{"formula": "Co5O8", "sg": "C2", "xc": "r2SCAN+U shifted to the HSE06 gap", "computed excess of the optical onset over the energy gap [eV]": 0.12, "direct absorption edge (α = 10 μm⁻¹) [eV]": 2.28, "coefficient of direct absorption for 589 nm light [per μm]": 0.95, "maximum theoretical PV efficiency for a 0.5-micrometer-thick absorber (direct absorption only) [%]": 19.1}
{"formula": "NdCrOS2", "sg": "C2/m", "xc": "r2SCAN shifted to the HSE06 gap", "remark": "4f levels left out", "computed excess of the optical onset over the energy gap [eV]": 0.83, "direct absorption edge (α = 10 μm⁻¹) [eV]": 2.31, "coefficient of direct absorption for 589 nm light [per μm]": 3.4, "maximum theoretical PV efficiency for a 0.5-micrometer-thick absorber (direct absorption only) [%]": 11.4}